Compound  Space group  Method  Result
Zr5N6  Cmcm, No. 63  r2SCAN  net spin moment 0.00 μB per atom
GaGe2As  R3m  r2SCAN  calculated density 5.26 g/cm3; energy relative to competing phases 24 meV per atom; energy of cohesion 3.57 eV per atom